## CuTe2Zr in P3m1
r2SCAN results
max. atomic moment: 0.49 Bohr magnetons
saturation magnetization: 0.09 T
magnitude of the spin polarization at the Fermi level: 19 %
E(lowest non-FM order) − E(FM): 7.2 meV per magnetic atom

## CoGe in Pnma
r2SCAN results
max. atomic moment: 1.02 Bohr magnetons
saturation magnetization: 0.00 T
E(lowest non-FM order) − E(FM): -54.6 meV per magnetic atom

## Heusler Co2MnGa in Fm-3m
r2SCAN results
max. atomic moment: 2.95 Bohr magnetons
saturation magnetization: 1.12 T
magnitude of the spin polarization at the Fermi level: 20 %
E(lowest non-FM order) − E(FM): 26 meV per magnetic atom
measured: ordered moment 3 μB (L21, for Mn), saturation moment per atom 1.01 μB (L21, spontaneous magnetisation at 4.2 or 5 K)

## MoS4Ta in P-6m2
r2SCAN results
max. atomic moment: 0.26 Bohr magnetons
saturation magnetization: 0.06 T
magnitude of the spin polarization at the Fermi level: 43 %
E(lowest non-FM order) − E(FM): 13 meV per magnetic atom

## KO6W2 in P4/m
r2SCAN results
remark: the magnetic order is undecided
max. atomic moment: 0.10 Bohr magnetons
saturation magnetization: 0.02 T
magnitude of the spin polarization at the Fermi level: 11 %

## MnNPd3 in Pm-3m
r2SCAN results
remark: the magnetic order is undecided
max. atomic moment: 4.52 Bohr magnetons
saturation magnetization: 0.00 T
magnitude of the spin polarization at the Fermi level: 0.0 %
E(lowest non-FM order) − E(FM): -2 meV per magnetic atom

## CrCu2S4Sn in I-42m
r2SCAN+rVV10 results
max. atomic moment: 3.24 Bohr magnetons
saturation magnetization: 0.00 T
magnitude of the spin polarization at the Fermi level: 0.0 %
E(lowest non-FM order) − E(FM): -14 meV per magnetic atom

## Sc2RhO2 in I4/mmm
r2SCAN+rVV10 results
max. atomic moment: 0.48 Bohr magnetons
saturation magnetization: 0.08 T
magnitude of the spin polarization at the Fermi level: 77 %
E(lowest non-FM order) − E(FM): 8 meV per magnetic atom